Relaxed structures from a DFT study of interstitial Ru in InAl3As4 (P-43m)

They can include metastable forms and reference structures, such as a clean host or a free molecule. Learned potentials proposed many of the starting structures, and made any amorphous part.

A periodic cell (Al36As48In12Ru, charge -2), relaxed in r2SCAN:
97
Lattice="5.7807 11.5614 5.7807 5.7807 5.7807 -11.5614 -5.7807 11.5614 -5.7807" pbc="T T T"
Al 0.004 14.466 -14.473
As 1.499 15.846 -13.073
As 4.269 18.848 -13.07
Al 2.869 8.691 -11.55
Al 2.89 14.457 -11.563
In 0 17.365 -11.555
Al 2.877 20.229 -11.552
As 4.274 10.072 -10.062
As 1.504 13.076 -10.054
As -1.495 15.814 -10.083
As 4.277 15.843 -10.063
As 4.265 21.654 -10.083
As 1.499 18.855 -10.037
As 7.233 18.886 -10.032
Al 5.779 8.678 -8.672
Al 2.883 11.56 -8.669
Al 0.01 14.467 -8.653
Al 5.798 14.453 -8.694
Al 2.887 17.347 -8.661
Al 5.714 20.256 -8.652
Al 8.66 23.115 -8.678
Al 2.899 23.182 -8.723
Al 8.616 17.414 -8.649
Al -0.003 20.228 -8.601
As 1.531 21.694 -7.418
As 4.258 7.291 -7.301
As 1.479 10.05 -7.297
As 7.284 10.06 -7.287
As -1.521 13.079 -7.3
As 4.273 13.074 -7.304
As 1.486 15.87 -7.262
As 7.255 15.878 -7.293
As 4.187 18.905 -7.269
As 10.033 18.88 -7.272
As 7.258 21.635 -7.28
As 4.28 24.652 -7.313
In -0.008 5.797 -5.786
Al 2.883 8.677 -5.777
In -0.009 11.575 -5.788
In 5.772 11.561 -5.774
Al -2.874 14.465 -5.769
Al 2.877 14.45 -5.797
Al 8.679 14.477 -5.837
In 5.714 17.385 -5.8
Al 2.674 20.247 -5.772
In 5.744 23.131 -5.762
Al 2.885 25.997 -5.79
In 0.044 17.455 -5.727
Ru 0.1 20.182 -5.6
As 1.515 7.271 -4.267
As -1.506 10.047 -4.295
As 4.278 10.05 -4.272
As -4.272 13.075 -4.272
As 1.51 13.059 -4.274
As 7.303 13.102 -4.321
As 4.311 15.781 -4.294
As -1.484 15.865 -4.293
As 10.056 15.856 -4.3
As 7.263 18.853 -4.274
As 4.219 21.607 -4.316
As 1.674 18.806 -4.085
Al -0.009 20.243 -3.061
Al 2.885 5.72 -2.902
Al 0.019 8.68 -2.886
Al 2.894 11.547 -2.882
Al -2.884 11.557 -2.897
Al -0.013 14.448 -2.906
Al 5.79 14.412 -2.889
Al 2.91 17.195 -2.869
Al -2.88 17.349 -2.896
Al 8.656 17.335 -2.902
Al 5.726 20.235 -2.916
Al 2.879 23.107 -2.896
As 4.214 7.261 -1.598
As -1.5 18.898 -1.573
As 1.487 4.257 -1.496
As -1.514 7.292 -1.519
As 1.54 10.032 -1.486
As 4.286 13.042 -1.489
As 1.487 15.78 -1.469
As 7.275 15.829 -1.505
As 4.245 18.815 -1.532
As 1.467 21.607 -1.546
In -0.018 17.38 -0.058
In 0.018 5.809 0.004
Al 3.028 8.656 0.013
In 5.797 11.491 0.025
In 0.023 11.551 -0.012
Al 2.887 14.413 0.018
Al 2.868 20.234 -0.043
In 0.016 23.132 -0.03
As 1.541 7.3 1.492
As 7.28 13.063 1.5
As 4.274 15.831 1.498
As 1.507 18.85 1.489
As 4.15 10.149 1.567
Al 5.773 14.44 2.887

A periodic cell (Al18As24In6Ru, charge +2), relaxed in HSE06 with forces of up to 0.14 eV/Å left:
49
Lattice="-5.7807 -5.7807 5.7807 -5.7807 5.7807 5.7807 -5.7807 0 -11.5614" pbc="T T T"
As -7.275 -1.497 -10.018
As -7.297 1.517 -7.247
Al -8.782 -2.795 -5.84
In -5.784 -0.003 -5.767
Al -8.7 2.93 -5.776
In -11.541 5.744 -5.786
As -10.011 -4.263 -4.259
As -7.305 -1.563 -4.256
As -10.073 1.524 -4.265
As -13.067 -1.485 -4.248
Al -11.581 -2.892 -2.877
Al -8.677 0.026 -2.899
Al -2.874 0.038 -2.882
Al -11.579 2.883 -2.853
Al -5.702 -2.795 -2.797
As -9.981 -1.571 -1.58
As -7.267 -4.258 -1.549
As -7.301 1.527 -1.512
As -10.1 4.25 -1.464
As -4.227 -1.439 -1.447
As -13.115 1.516 -1.397
In -11.457 -0.12 -0.127
Al -8.676 -2.897 0.011
In -5.799 0.029 0.015
Al -8.702 2.889 0.005
As -10.079 -4.265 1.516
As -7.317 -1.486 1.497
As -13.08 -1.402 1.516
Ru -13.067 1.502 1.503
As -10.168 1.513 1.514
As -4.285 1.52 1.514
As -7.321 4.286 1.493
Al -5.814 -2.883 2.882
Al -11.559 -2.849 2.91
Al -8.725 -0.014 2.903
Al -2.893 0.03 2.895
Al -5.816 2.885 2.875
Al -14.523 -0.046 2.978
As -4.342 -1.439 4.237
As -7.262 -4.266 4.311
As -10.042 -1.528 4.296
As -7.335 1.516 4.256
As -4.301 4.25 4.265
Al -8.658 -2.895 5.812
In -11.529 -0.034 5.782
In -5.825 0.038 5.785
Al -8.659 2.895 5.809
As -10.065 1.515 7.301
Al -8.71 -0.016 8.706

A periodic cell (Al18As24In6Ru, charge +1, net moment 1 μB), relaxed in HSE06 with forces of up to 0.11 eV/Å left:
49
Lattice="-5.7807 -5.7807 5.7807 -5.7807 5.7807 5.7807 -5.7807 0 -11.5614" pbc="T T T"
As -7.308 -1.519 -10
As -7.335 1.513 -7.226
Al -8.818 -2.832 -5.777
In -5.795 -0.013 -5.773
In -11.592 0.031 -5.741
Al -8.708 2.94 -5.747
As -7.305 -1.549 -4.261
As -10.154 -4.266 -4.247
As -10.077 1.53 -4.233
Al -11.649 -2.888 -2.866
Al -8.67 0.012 -2.892
Al -2.884 0.03 -2.904
Al -14.493 0.005 -2.82
Al -11.595 2.88 -2.817
As -7.27 -4.262 -1.563
As -10.02 -1.563 -1.577
As -4.236 -1.475 -1.491
As -7.262 1.522 -1.538
As -10.078 4.251 -1.463
As -13.115 1.514 -1.366
In -11.409 -0.067 -0.058
Al -8.667 -2.896 -0.022
In -5.776 0.013 -0.012
In -0.05 -0.03 0.011
Al -8.623 2.901 -0.012
As -10.071 -4.262 1.488
As -7.283 -1.509 1.475
As -13.082 -1.399 1.516
Ru -13.1 1.504 1.494
As -9.993 1.509 1.494
As -4.287 1.513 1.511
As -7.274 4.309 1.487
Al -5.809 -2.896 2.883
Al -11.548 -2.839 2.876
Al -14.562 -0.006 2.938
Al -8.638 -0.01 2.893
Al -2.914 0.018 2.912
Al -11.461 2.914 2.898
Al -5.799 2.895 2.884
As -7.297 -4.266 4.291
As -10.025 -1.505 4.265
As -4.349 -1.463 4.266
As -7.295 1.519 4.286
As -4.317 4.269 4.295
Al -8.676 -2.883 5.803
In -11.52 -0.006 5.751
Al -8.67 2.892 5.806
As -7.328 -1.469 7.322
As -10.061 1.51 7.303

A periodic cell (Al18As24In6Ru, net moment 2 μB), relaxed in HSE06:
49
Lattice="-5.7807 -5.7807 5.7807 -5.7807 5.7807 5.7807 -5.7807 0 -11.5614" pbc="T T T"
As -7.296 -1.499 -10.043
As -7.302 1.515 -7.279
Al -8.717 -2.843 -5.794
In -5.783 0.015 -5.779
Al -8.681 2.896 -5.772
As -10.096 -4.264 -4.264
As -7.302 -1.458 -4.26
As -10.08 1.525 -4.268
Al -11.591 -2.885 -2.89
Al -14.466 0.009 -2.871
Al -8.674 0.043 -2.889
Al -2.888 0.017 -2.887
Al -11.583 2.892 -2.871
Al -5.791 2.896 -2.884
Al -5.768 -2.845 -2.848
As -7.296 -4.263 -1.467
As -10.014 -1.539 -1.55
As -4.262 -1.478 -1.481
As -13.083 1.51 -1.483
As -7.295 1.527 -1.483
As -10.075 4.267 -1.484
In -11.501 -0.077 -0.062
Al -8.673 -2.885 0.026
In -5.796 0.008 0.012
Al -8.688 2.895 0.021
As -10.063 -4.266 1.518
As -13.079 -1.504 1.514
As -7.299 -1.49 1.523
Ru -13.087 1.531 1.518
As -10.077 1.51 1.516
As -4.29 1.516 1.512
As -7.293 4.281 1.515
Al -5.797 -2.887 2.892
Al -14.49 -0.012 2.926
Al -8.693 0.011 2.902
Al -2.898 0.017 2.889
Al -5.796 2.893 2.901
As -7.29 -4.269 4.287
As -10.062 -1.509 4.279
As -4.304 -1.476 4.265
As -7.303 1.513 4.288
As -4.281 4.272 4.28
Al -8.68 -2.887 5.789
In -11.559 -0.009 5.784
In -5.801 0.01 5.796
Al -8.678 2.894 5.801
In -5.785 5.771 5.78
As -7.309 -1.493 7.295
As -10.069 1.508 7.297

A periodic cell (Al18As24In6Ru, charge -1, net moment 1 μB), relaxed in HSE06 with forces of up to 0.10 eV/Å left:
49
Lattice="-5.7807 -5.7807 5.7807 -5.7807 5.7807 5.7807 -5.7807 0 -11.5614" pbc="T T T"
As -7.27 1.478 -7.358
As -10.043 4.252 -7.249
Al -8.733 -2.744 -5.798
In -5.731 0.032 -5.826
Al -8.709 2.724 -5.813
As -10.042 -4.212 -4.259
As -7.293 -1.337 -4.271
As -10.149 1.49 -4.253
As -13.06 4.255 -4.268
Al -11.551 -2.855 -2.887
Al -2.831 0.005 -2.881
Al -8.707 0.055 -2.861
Al -5.749 2.719 -2.853
Al -5.763 -2.748 -2.84
Al -14.456 0.017 -2.838
Al -11.573 2.9 -2.817
As -9.987 4.335 -1.571
As -7.291 -4.221 -1.517
As -10.104 -1.444 -1.465
As -4.235 -1.444 -1.456
As -13.109 1.535 -1.427
As -7.32 1.493 -1.415
Al -8.684 -2.862 -0.023
In -17.296 0.007 0.049
Al -8.736 2.91 0.016
In -11.709 -0.104 0.143
In -5.807 -0.012 0.054
As -9.978 -4.307 1.498
As -13.061 -1.866 1.502
As -7.315 -1.513 1.537
As -10.135 1.541 1.533
As -4.291 1.524 1.509
As -7.278 4.268 1.502
Ru -13.127 1.788 1.557
Al -14.262 -0.06 2.7
Al -2.886 0.004 2.843
Al -5.798 -2.896 2.896
Al -8.731 0.016 2.875
Al -5.786 2.904 2.908
As -4.327 -1.436 4.235
As -7.264 -4.276 4.315
As -10.09 -1.529 4.255
As -7.324 1.513 4.265
In -11.586 0.013 5.741
Al -8.692 -2.879 5.779
In -5.853 -0.001 5.79
Al -8.677 2.884 5.803
As -7.33 -1.503 7.305
As -10.074 1.491 7.297

A periodic cell (Al18As24In6Ru, charge -2), relaxed in HSE06 with forces of up to 0.10 eV/Å left:
49
Lattice="-5.7807 -5.7807 5.7807 -5.7807 5.7807 5.7807 -5.7807 0 -11.5614" pbc="T T T"
As -7.278 -1.51 -10.005
Al -8.643 -0.008 -8.617
As -10.048 4.204 -7.273
As -9.984 -1.554 -7.238
As -7.221 1.466 -7.242
Al -8.517 -2.938 -5.763
Al -8.635 2.843 -5.774
In -11.509 -0.053 -5.747
In -5.783 -0.107 -5.697
In -11.504 5.725 -5.727
As -9.988 -4.287 -4.285
As -13 -1.595 -4.263
As -10.051 1.524 -4.315
As -7.301 -1.542 -4.184
Al -11.483 -2.947 -2.851
Al -14.403 -0.12 -2.885
Al -11.519 2.889 -2.884
Al -2.862 -0.005 -2.832
Al -5.711 2.848 -2.844
Al -9.498 0.88 -1.983
As -13.132 1.436 -1.584
As -7.222 -4.291 -1.497
As -9.954 -1.568 -1.528
As -4.242 -1.562 -1.497
As -9.966 4.41 -1.507
As -7.169 1.535 -1.414
Ru -10.924 2.268 -0.571
Al -8.637 -2.944 0.011
In -11.567 -0.206 0.045
In -5.738 -0.065 0.018
Al -8.616 2.891 0.044
As -10.024 -4.313 1.529
As -7.218 -1.593 1.524
As -13.066 -1.596 1.579
As -9.941 1.415 1.636
As -4.267 1.463 1.552
As -7.269 4.273 1.582
Al -11.512 2.84 2.826
Al -5.696 -2.939 2.925
Al -8.614 -0.109 2.907
Al -14.387 0.003 2.884
Al -5.796 2.833 2.934
As -7.215 -4.31 4.319
As -9.999 -1.558 4.343
As -7.281 1.431 4.324
Al -8.632 -2.966 5.826
In -11.553 -0.045 5.804
Al -8.64 2.862 5.823
As -10.008 1.429 7.31

A periodic cell (Al18As24In6Ru, charge +4), relaxed in HSE06 with forces of up to 0.12 eV/Å left:
49
Lattice="-5.7807 -5.7807 5.7807 -5.7807 5.7807 5.7807 -5.7807 0 -11.5614" pbc="T T T"
As -7.278 -1.511 -10.004
Al -8.683 0.008 -8.656
As -7.302 1.496 -7.251
Al -8.771 -2.776 -5.846
In -5.762 0.01 -5.772
Al -8.71 2.917 -5.78
As -9.971 -4.275 -4.271
As -7.302 -1.552 -4.254
As -13.066 -1.493 -4.264
As -10.084 1.513 -4.271
Al -11.616 -2.894 -2.879
Al -8.68 0.045 -2.896
Al -2.853 0.07 -2.897
Al -11.572 2.875 -2.855
Al -5.726 -2.726 -2.769
As -7.247 -4.241 -1.556
As -9.962 -1.602 -1.608
As -7.304 1.542 -1.512
As -10.103 4.242 -1.467
As -4.173 -1.396 -1.42
As -13.116 1.495 -1.398
In -11.472 -0.139 -0.139
Al -8.665 -2.877 0.031
In -5.837 0.035 0.013
Al -8.704 2.909 0.01
As -10.075 -4.256 1.517
As -7.315 -1.471 1.523
As -13.072 -1.427 1.499
Ru -13.067 1.48 1.505
As -10.193 1.531 1.528
As -4.253 1.545 1.537
As -7.325 4.302 1.496
Al -5.812 -2.884 2.887
Al -11.551 -2.843 2.917
Al -8.746 -0.012 2.91
Al -5.869 2.874 2.864
Al -14.505 -0.069 2.985
As -4.346 -1.453 4.236
As -4.299 4.227 4.248
As -7.24 -4.267 4.328
As -10.049 -1.523 4.3
As -7.344 1.506 4.26
Al -8.656 -2.894 5.783
In -11.524 -0.037 5.784
In -5.822 0.034 5.769
Al -8.655 2.872 5.807
In -5.785 5.714 5.772
As -10.067 1.526 7.31
Al -8.717 -0.03 8.684

A periodic cell (Al18As24In6Ru, charge +3, net moment 1 μB), relaxed in HSE06 with forces of up to 0.11 eV/Å left:
49
Lattice="-5.7807 -5.7807 5.7807 -5.7807 5.7807 5.7807 -5.7807 0 -11.5614" pbc="T T T"
As -7.278 -1.502 -10.012
As -7.297 1.513 -7.254
Al -8.784 -2.764 -5.842
In -5.771 0.013 -5.777
Al -8.709 2.924 -5.786
As -9.979 -4.262 -4.259
As -7.297 -1.554 -4.257
As -13.069 -1.476 -4.256
As -10.077 1.521 -4.272
Al -11.603 -2.878 -2.881
Al -8.679 0.042 -2.9
Al -2.863 0.048 -2.878
Al -11.573 2.886 -2.859
Al -5.711 -2.75 -2.775
As -7.255 -4.255 -1.56
As -9.964 -1.583 -1.595
As -7.304 1.526 -1.505
As -10.103 4.244 -1.459
As -4.2 -1.431 -1.433
As -13.114 1.515 -1.392
In -11.473 -0.146 -0.141
Al -8.673 -2.891 0.025
In -5.8 0.03 0.017
Al -8.703 2.895 0.01
As -10.074 -4.265 1.521
As -7.314 -1.482 1.498
As -13.07 -1.421 1.507
Ru -13.065 1.494 1.501
As -10.198 1.51 1.513
As -4.285 1.522 1.515
As -7.328 4.287 1.501
Al -11.553 -2.855 2.923
Al -5.817 -2.886 2.882
Al -8.734 -0.024 2.903
Al -2.896 0.031 2.888
Al -5.826 2.882 2.871
Al -14.514 -0.074 2.981
As -4.344 -1.437 4.223
As -7.342 1.512 4.244
As -7.256 -4.256 4.325
As -10.045 -1.529 4.3
As -4.305 4.249 4.264
Al -8.662 -2.893 5.817
In -11.524 -0.048 5.799
In -5.826 0.038 5.775
Al -8.65 2.88 5.812
In -5.775 5.727 5.773
As -10.067 1.519 7.303
Al -8.719 -0.022 8.702

A periodic cell (Al18As24In6Ru, charge +2), relaxed in DD-RSH-CAM with forces of up to 0.12 eV/Å left:
49
Lattice="-5.7807 -5.7807 5.7807 -5.7807 5.7807 5.7807 -5.7807 0 -11.5614" pbc="T T T"
As -7.275 -1.498 -10.016
Al -8.673 0.032 -8.667
As -7.297 1.518 -7.246
Al -8.786 -2.791 -5.843
In -5.786 -0.003 -5.765
Al -8.698 2.932 -5.774
In -11.54 5.745 -5.785
As -10.009 -4.264 -4.26
As -7.304 -1.566 -4.257
As -10.071 1.524 -4.265
As -13.067 -1.486 -4.247
Al -11.581 -2.894 -2.879
Al -8.674 0.024 -2.902
Al -2.872 0.039 -2.883
Al -11.581 2.878 -2.852
Al -5.699 -2.791 -2.793
As -7.266 -4.259 -1.552
As -9.976 -1.576 -1.585
As -7.302 1.528 -1.514
As -10.103 4.243 -1.461
As -4.222 -1.436 -1.444
As -13.116 1.516 -1.392
In -11.454 -0.123 -0.13
Al -8.673 -2.9 0.009
In -5.8 0.031 0.015
Al -8.702 2.885 0.007
As -10.079 -4.263 1.516
As -7.319 -1.487 1.497
As -13.08 -1.398 1.516
Ru -13.071 1.505 1.507
As -10.172 1.513 1.515
As -4.284 1.521 1.515
As -7.322 4.285 1.494
Al -5.815 -2.884 2.88
Al -11.561 -2.847 2.908
Al -8.727 -0.013 2.901
Al -5.816 2.886 2.875
Al -14.527 -0.05 2.982
As -4.345 -1.437 4.233
As -7.262 -4.266 4.311
As -10.041 -1.529 4.294
As -7.336 1.517 4.254
As -4.299 4.249 4.264
Al -8.658 -2.894 5.812
In -11.53 -0.033 5.782
In -5.827 0.04 5.786
Al -8.657 2.894 5.81
As -10.064 1.515 7.302
Al -8.708 -0.014 8.708

A periodic cell (Al18As24In6Ru, charge +1, net moment 1 μB), relaxed in DD-RSH-CAM:
49
Lattice="-5.7807 -5.7807 5.7807 -5.7807 5.7807 5.7807 -5.7807 0 -11.5614" pbc="T T T"
As -7.308 -1.52 -9.999
As -7.337 1.514 -7.225
Al -8.819 -2.831 -5.777
In -5.795 -0.012 -5.772
In -11.592 0.031 -5.741
Al -8.707 2.941 -5.745
As -7.303 -1.549 -4.261
As -10.155 -4.267 -4.247
As -10.076 1.531 -4.233
Al -11.651 -2.89 -2.867
Al -8.668 0.011 -2.893
Al -2.883 0.031 -2.905
Al -14.491 0.007 -2.819
Al -11.597 2.877 -2.817
As -7.269 -4.264 -1.564
As -10.016 -1.569 -1.583
As -4.232 -1.473 -1.489
As -7.263 1.523 -1.539
As -10.08 4.248 -1.462
As -13.115 1.514 -1.364
In -11.407 -0.071 -0.062
Al -8.665 -2.898 -0.024
In -5.776 0.014 -0.011
In -0.051 -0.031 0.012
Al -8.624 2.9 -0.011
As -10.07 -4.26 1.488
As -7.285 -1.509 1.476
As -13.082 -1.398 1.516
Ru -13.099 1.506 1.496
As -9.996 1.509 1.494
As -4.286 1.515 1.512
As -7.275 4.308 1.488
Al -5.81 -2.896 2.882
Al -11.549 -2.838 2.874
Al -14.564 -0.008 2.94
Al -8.639 -0.009 2.892
Al -2.914 0.019 2.912
Al -11.459 2.918 2.901
Al -5.799 2.895 2.885
As -7.298 -4.265 4.292
As -10.026 -1.506 4.263
As -4.349 -1.463 4.263
As -7.296 1.519 4.285
As -4.315 4.269 4.295
Al -8.676 -2.882 5.802
In -11.521 -0.005 5.751
Al -8.668 2.891 5.807
As -7.329 -1.469 7.323
As -10.06 1.51 7.304

A periodic cell (Al18As24In6Ru, net moment 2 μB), relaxed in DD-RSH-CAM:
49
Lattice="-5.7807 -5.7807 5.7807 -5.7807 5.7807 5.7807 -5.7807 0 -11.5614" pbc="T T T"
As -7.297 -1.5 -10.043
As -7.303 1.516 -7.278
Al -8.717 -2.844 -5.792
In -5.784 0.015 -5.779
Al -8.682 2.898 -5.771
As -10.099 -4.264 -4.264
As -7.302 -1.457 -4.26
As -10.079 1.526 -4.268
Al -11.593 -2.886 -2.891
Al -14.466 0.01 -2.871
Al -8.674 0.043 -2.889
Al -2.888 0.017 -2.887
Al -11.583 2.892 -2.872
Al -5.792 2.898 -2.884
Al -5.769 -2.846 -2.848
As -10.01 -1.544 -1.554
As -7.296 -4.264 -1.464
As -4.261 -1.479 -1.481
As -13.082 1.51 -1.484
As -7.295 1.528 -1.483
As -10.075 4.265 -1.485
In -11.498 -0.079 -0.066
Al -8.672 -2.886 0.027
In -5.796 0.008 0.012
Al -8.687 2.896 0.022
As -10.064 -4.265 1.519
As -13.079 -1.503 1.514
As -7.299 -1.49 1.524
Ru -13.086 1.529 1.518
As -10.076 1.51 1.516
As -4.289 1.517 1.512
As -7.294 4.28 1.517
Al -5.797 -2.887 2.893
Al -14.491 -0.011 2.927
Al -8.692 0.011 2.902
Al -2.898 0.017 2.89
Al -5.796 2.893 2.901
As -7.291 -4.268 4.287
As -10.061 -1.509 4.279
As -4.303 -1.478 4.264
As -7.304 1.514 4.288
As -4.281 4.272 4.279
Al -8.68 -2.887 5.789
In -11.559 -0.008 5.785
In -5.8 0.01 5.796
Al -8.679 2.894 5.801
In -5.786 5.771 5.78
As -7.31 -1.493 7.296
As -10.068 1.509 7.298

A periodic cell (Al18As24In6Ru, charge -1, net moment 1 μB), relaxed in DD-RSH-CAM with forces of up to 0.11 eV/Å left:
49
Lattice="-5.7807 -5.7807 5.7807 -5.7807 5.7807 5.7807 -5.7807 0 -11.5614" pbc="T T T"
As -7.271 1.478 -7.359
As -10.043 4.252 -7.248
Al -8.732 -2.749 -5.798
In -5.733 0.032 -5.823
Al -8.708 2.725 -5.813
As -10.045 -4.213 -4.258
As -7.293 -1.345 -4.271
As -10.148 1.491 -4.253
As -13.061 4.254 -4.267
Al -11.552 -2.855 -2.887
Al -2.831 0.004 -2.88
Al -8.705 0.053 -2.864
Al -5.75 2.719 -2.853
Al -5.764 -2.752 -2.839
Al -14.458 0.017 -2.839
Al -11.571 2.901 -2.817
As -9.987 4.338 -1.572
As -7.292 -4.222 -1.514
As -10.101 -1.445 -1.467
As -4.235 -1.445 -1.457
As -13.108 1.534 -1.431
As -7.322 1.493 -1.415
Al -8.683 -2.862 -0.022
In -17.297 0.007 0.05
Al -8.736 2.912 0.015
In -11.706 -0.1 0.138
In -5.807 -0.013 0.054
As -9.978 -4.306 1.499
As -13.061 -1.86 1.501
As -7.317 -1.513 1.539
As -10.133 1.54 1.532
As -4.291 1.526 1.509
As -7.279 4.268 1.502
Ru -13.127 1.786 1.558
Al -14.263 -0.055 2.702
Al -2.887 0.003 2.842
Al -5.798 -2.895 2.897
Al -8.731 0.017 2.876
Al -5.786 2.904 2.908
As -4.325 -1.438 4.235
As -7.265 -4.276 4.316
As -10.09 -1.529 4.254
As -7.324 1.514 4.265
In -11.586 0.013 5.742
Al -8.692 -2.878 5.779
In -5.853 -0.002 5.789
Al -8.678 2.885 5.803
As -7.332 -1.502 7.306
As -10.075 1.491 7.297

A periodic cell (Al18As24In6Ru, charge -2), relaxed in DD-RSH-CAM with forces of up to 0.16 eV/Å left:
49
Lattice="-5.7807 -5.7807 5.7807 -5.7807 5.7807 5.7807 -5.7807 0 -11.5614" pbc="T T T"
As -7.278 -1.512 -10.002
Al -8.644 -0.008 -8.617
As -10.047 4.202 -7.274
As -9.982 -1.556 -7.237
As -7.219 1.465 -7.242
Al -8.514 -2.936 -5.76
Al -8.632 2.844 -5.775
In -11.509 -0.055 -5.746
In -5.788 -0.108 -5.691
In -11.504 5.723 -5.726
As -9.987 -4.286 -4.285
As -13.002 -1.595 -4.26
As -10.045 1.522 -4.315
As -7.314 -1.534 -4.171
Al -11.482 -2.946 -2.85
Al -14.4 -0.117 -2.879
Al -11.513 2.887 -2.884
Al -2.862 -0.004 -2.831
Al -5.71 2.849 -2.846
Al -9.497 0.881 -1.984
As -13.123 1.44 -1.58
As -7.224 -4.29 -1.497
As -9.947 -1.567 -1.534
As -4.242 -1.565 -1.499
As -9.969 4.406 -1.505
As -7.168 1.533 -1.419
Ru -10.92 2.269 -0.575
Al -8.637 -2.943 0.01
In -11.564 -0.204 0.042
In -5.739 -0.068 0.017
Al -8.617 2.889 0.038
As -10.024 -4.314 1.528
As -7.22 -1.593 1.526
As -13.067 -1.594 1.58
As -9.946 1.419 1.626
As -4.268 1.463 1.552
As -7.273 4.271 1.581
Al -11.516 2.841 2.824
Al -5.695 -2.939 2.925
Al -8.619 -0.107 2.904
Al -14.39 0.002 2.886
Al -5.798 2.832 2.934
As -7.215 -4.309 4.32
As -9.998 -1.558 4.341
As -7.283 1.43 4.324
Al -8.632 -2.966 5.827
In -11.554 -0.046 5.804
Al -8.64 2.863 5.823
As -10.007 1.428 7.31

A periodic cell (Al18As24In6Ru, charge +4), relaxed in DD-RSH-CAM:
49
Lattice="-5.7807 -5.7807 5.7807 -5.7807 5.7807 5.7807 -5.7807 0 -11.5614" pbc="T T T"
As -7.269 -1.513 -9.991
Al -8.674 0.001 -8.637
As -7.299 1.503 -7.234
Al -8.782 -2.792 -5.852
In -5.759 0.001 -5.766
Al -8.702 2.929 -5.762
As -9.982 -4.297 -4.282
As -7.299 -1.557 -4.274
As -13.058 -1.511 -4.252
As -10.08 1.516 -4.263
Al -11.594 -2.922 -2.875
Al -8.672 0.026 -2.905
Al -2.861 0.076 -2.913
Al -5.737 -2.725 -2.767
Al -11.575 2.857 -2.839
As -9.968 -1.596 -1.606
As -7.244 -4.249 -1.549
As -7.311 1.551 -1.523
As -10.107 4.239 -1.465
As -4.171 -1.377 -1.416
As -13.12 1.493 -1.39
In -11.455 -0.131 -0.138
Al -8.665 -2.88 0.013
In -5.858 0.039 0.002
Al -8.716 2.899 0.011
As -10.077 -4.245 1.509
As -7.325 -1.474 1.526
As -13.073 -1.4 1.506
Ru -13.072 1.492 1.512
As -10.194 1.542 1.545
As -7.333 4.305 1.483
As -4.231 1.56 1.559
Al -5.802 -2.876 2.885
Al -11.56 -2.835 2.899
Al -8.757 -0.003 2.905
Al -5.889 2.884 2.864
Al -14.515 -0.061 2.995
As -4.351 -1.448 4.245
As -4.29 4.214 4.234
As -7.236 -4.28 4.305
As -10.046 -1.528 4.294
As -7.349 1.506 4.268
Al -8.647 -2.9 5.759
In -11.52 -0.029 5.767
In -5.82 0.033 5.779
Al -8.66 2.883 5.805
In -5.772 5.707 5.772
As -10.059 1.524 7.313
Al -8.707 -0.031 8.683

A periodic cell (Al18As24In6Ru, charge +3, net moment 1 μB), relaxed in DD-RSH-CAM with forces of up to 0.12 eV/Å left:
49
Lattice="-5.7807 -5.7807 5.7807 -5.7807 5.7807 5.7807 -5.7807 0 -11.5614" pbc="T T T"
As -7.278 -1.502 -10.007
As -7.297 1.516 -7.254
Al -8.794 -2.757 -5.848
In -5.772 0.017 -5.777
Al -8.709 2.927 -5.786
As -9.979 -4.263 -4.26
As -7.294 -1.558 -4.26
As -13.067 -1.477 -4.254
As -10.074 1.521 -4.272
Al -11.598 -2.88 -2.88
Al -8.678 0.038 -2.901
Al -2.861 0.048 -2.876
Al -11.574 2.882 -2.859
Al -5.699 -2.741 -2.766
As -7.252 -4.258 -1.565
As -9.961 -1.586 -1.599
As -7.304 1.525 -1.508
As -10.108 4.237 -1.454
As -4.194 -1.426 -1.426
As -13.116 1.517 -1.385
In -11.462 -0.154 -0.148
Al -8.673 -2.892 0.021
In -5.796 0.033 0.018
Al -8.704 2.888 0.011
As -10.072 -4.265 1.522
As -7.316 -1.482 1.494
As -13.071 -1.417 1.509
Ru -13.071 1.497 1.506
As -10.207 1.513 1.515
As -4.287 1.522 1.514
As -7.333 4.283 1.502
Al -11.553 -2.856 2.922
Al -5.82 -2.885 2.88
Al -8.736 -0.025 2.899
Al -2.895 0.035 2.887
Al -5.822 2.883 2.871
Al -14.523 -0.082 2.986
As -4.35 -1.43 4.216
As -7.345 1.514 4.239
As -7.256 -4.254 4.326
As -10.043 -1.53 4.298
As -4.305 4.248 4.263
Al -8.663 -2.892 5.818
In -11.521 -0.053 5.802
In -5.829 0.041 5.774
Al -8.646 2.881 5.813
In -5.774 5.724 5.772
As -10.064 1.521 7.305
Al -8.717 -0.024 8.705
